Calculated properties

crystal; case; functional; remark; result
amorphous MoO₃, OH coverage 4.1 nm⁻² (native MoOx model); reaction Ru(tmm)(CO)3 → Ru(tmm)(CO)2* + CO (Ru(tmm)(CO)3 = tricarbonyl(trimethylenemethane)ruthenium), 1.46 nm² supercell, gas pressure 10 Pa; transition-state theory on optB88-vdW//r2SCAN+rVV10; "r2SCAN+rVV10 missed its lab check on sticking probabilities; an approximate top, which may be no true saddle; its electronic state is in doubt; one patch of a glass that a learned potential made"; lg(k/s⁻¹) for the reaction starting from the adsorbed state, 250 °C 0.5
methylated amorphous SiO2 (a model of SiOCH), with 2.8 Si-CH3 and 1.4 OH per nm²; "bis(cyclopentadienyl)nickel adsorbed on a full inhibitor layer of (dimethylamino)trimethylsilane (bound by SiMe3(NMe2) + H* → SiC3H9* + C2H7N; 0.7 per nm²), 1.45 nm² cell"; transition-state theory on r2SCAN+rVV10; "not checked against measurements; one patch of a glass that a learned potential made; the slab may have a lower form; with estimated vibrations"; "molecular desorption activation energy from the local Arrhenius slope at 250 °C 0.46 eV; log10(A_des / s⁻¹) for molecular desorption at 250 °C 16.2; log10 of the molecular desorption rate constant in s⁻¹ at 150 °C 10.6; log10 of the molecular desorption rate constant in s⁻¹ at 250 °C 11.7; log10 of the molecular desorption rate constant in s⁻¹ at 350 °C 12.4"
amorphous Si2N2O with 1.7 NH2, 3.4 OH and 3.4 NH per nm²; "reaction O-[C3H9Si]* + Ru(EtCp)2 → O-Ru(EtCp)* + [C3H9Si]EtCp (Ru(EtCp)2 = bis(ethylcyclopentadienyl)ruthenium) at a full inhibitor layer of (dimethylamino)trimethylsilane (bound by SiMe3(NMe2) + H* → SiC3H9* + C2H7N; 2.5 per nm²), 1.18 nm² cell, gas at 10 Pa"; transition-state theory on HSE06-D3(BJ)//r2SCAN+rVV10; "not checked against measurements; from a constrained structure, not a true saddle; its edge-sharing tetrahedra may be unusually reactive; one patch of a glass that a learned potential made; the slab has a lower form; with estimated vibrations"; lg(k/s⁻¹) for the reaction starting from the adsorbed state, 250 °C -40.7
Mo (110), bare; "reaction Si(OH)(OtBu)3 → Si(OtBu)3* + OH* (Si(OH)(OtBu)3 = tris(tert-butoxy)(hydroxy)silane) at a full inhibitor layer of aniline (bound by aniline → C6H6N* + ½ H2; 2.6 per nm²), 1.54 nm² supercell, gas pressure 10 Pa"; transition-state theory on r2SCAN+rVV10; "not checked against measurements; an unconfirmed saddle; the inhibitors move aside, over an unknown barrier; with estimated vibrations"; "log10(ν / s⁻¹) of the reaction out of the adsorbed state at 250 °C 12.2; lg(k/s⁻¹) for the reaction starting from the adsorbed state, 250 °C -18.5"
amorphous WO3 with 4.1 OH per nm² (a model of tungsten's native oxide), carrying the product of O-H* + Ru(tmm)(CO)3 → O-Ru(CO)3(tmm·H)*; reaction Ru(CO)3(tmm·H)* + H2 → Ru(CO)2(tmm·H)(H2)* + CO, 1.46 nm² cell; r2SCAN+rVV10; "not checked against measurements; one patch of a glass that a learned potential made"; overall energy change of reaction from isolated reactants to isolated products 1.55 eV
Si(100)-(2×1) surface with one NH₂ and one H per dimer and all NH₂ groups aligned on one side of the row; tricarbonyl(2,3-dimethylbutadiene)ruthenium adsorbed, 1.18 nm² supercell, gas pressure 10 Pa; transition-state theory on optB88-vdW//r2SCAN+rVV10; not checked against measurements; log₁₀ of the equilibrium fractional surface coverage of the undissociated molecule at 250 °C, reactions excluded -7.3
hydroxylated monoclinic HfO2(-111), with 2.3 terminal OH and 2.3 bridging OH per nm²; "HfCl4 adsorbed on a full inhibitor layer of (dimethylamino)trimethylsilane (bound by SiMe3(NMe2) + H* → SiC3H9* + C2H7N; 3.1 per nm²), 1.31 nm² cell"; r2SCAN+rVV10; -; "smallest separation between an Hf atom of the molecule and an H atom of an inhibitor 3.23 Å; h(Hf) of the precursor above the uppermost heavy atom of the unperturbed layer 2.9 Å; net Bader charge of the adsorbed molecule 0.00 e"
Si₀.₅Ge₀.₅(100) surface in which each Si–Ge dimer has OH on Si and H on Ge, with the OH alternating between the two sides of the row; reaction Ge-H* + MoO2Cl2 → Ge-(MoO2Cl2·H)*, 1.22 nm² supercell, gas pressure 10 Pa; transition-state theory on HSE06-D3(BJ)//r2SCAN+rVV10; "r2SCAN+rVV10 missed its lab check on sticking probabilities; a lower, reacted state exists; one random arrangement of the alloy; with estimated vibrations"; lg(k/s⁻¹) for the reaction starting from the adsorbed state, 250 °C 6.7